Calculated properties

Q: What does LDA give for SnKP (P6_3mc)?
A: The directional harmonic mean hole mass ⟨1/mh*⟩⁻¹ is 0.357 m_0, the G_VRH is 22.11 GPa, the isotropic Young's modulus in the Voigt–Reuss–Hill (VRH) scheme is 54.84 GPa, the C11 is 74.25 GPa and the C12 is 23.56 GPa.

Q: What does AM05 give for half-Heusler NiTiGe (external pressure of 6 GPa)?
A: The directional harmonic mean hole mass ⟨1/mh*⟩⁻¹ is 0.881 m_0.

Task: estimate the LAK result for ordered Sc0.5Al0.5N (C2/m).
Answer: directional harmonic mean hole mass ⟨1/mh*⟩⁻¹ 0.510 m_0

In the lab, GeTe (R3m) shows a hole mass of 0.3 m_e (2e+20 carriers per cm³, density-of-states).
Task: estimate the SCAN result for α-GeTe ((0001)-plane biaxial strain: +1.6%) (remark: doubtful).
Answer: directional harmonic mean hole mass ⟨1/mh*⟩⁻¹ 0.063 m_0

Task: estimate the PBEsol result for CaGeN2 (R-3m).
Answer: directional harmonic mean hole mass ⟨1/mh*⟩⁻¹ 0.819 m_0

Q: What does PBE give for ordered RbI0.25Cl0.75 (Pm-3m)?
A: The directional harmonic mean hole mass ⟨1/mh*⟩⁻¹ is 1.383 m_0, the G_VRH is 6.57 GPa, the isotropic Young's modulus in the Voigt–Reuss–Hill (VRH) scheme is 16.71 GPa, the Γ-point frequency of the computational cell's topmost phonon branch is 115.5 cm-1, the ν (Hill average) is 0.272 and the longitudinal acoustic velocity (polycrystalline average) is 2.718 km/s.

When unstrained GaP (F-43m) is measured, the hole mass is 0.6 m_e (weighted average).
Q: What does PBEsol give for 3C-GaP ((001)-plane biaxial strain: +1.6%, cell clamped out of plane)?
A: The directional harmonic mean hole mass ⟨1/mh*⟩⁻¹ is 0.190 m_0, the elastic strain energy is 5.557 meV per atom and the mean in-plane normal stress in the tension-positive convention is 2.852 GPa.

Q: What does PBE+D4 give for cubic BAs (F-43m) (+3% biaxial strain in the (001) plane, other dimensions held)?
A: The directional harmonic mean hole mass ⟨1/mh*⟩⁻¹ is 0.218 m_0, the elastic strain energy is 24.66 meV per atom and the mean in-plane normal stress in the tension-positive convention is 9.166 GPa.

As measured, unstrained PbSe (Fm-3m) has a hole mass of 0.34 m_e (weighted average).
Q: What does PBE give for rock-salt PbSe (Fm-3m) ((001)-plane biaxial strain: +2.25%, cell clamped out of plane)?
A: The directional harmonic mean hole mass ⟨1/mh*⟩⁻¹ is 0.134 m_0, the elastic strain energy is 11.21 meV per atom and the mean in-plane normal stress in the tension-positive convention is 2.476 GPa.

Task: estimate the PBEsol result for Al2GaBN4 (I-42m).
Answer: directional harmonic mean hole mass ⟨1/mh*⟩⁻¹ 0.599 m_0

Task: estimate the LDA+U result for Zn2SiO4 (Fd-3m).
Answer: directional harmonic mean hole mass ⟨1/mh*⟩⁻¹ 1.064 m_0

Task: estimate the LDA result for RbO3Cl (R3m).
Answer: directional harmonic mean hole mass ⟨1/mh*⟩⁻¹ 2.978 m_0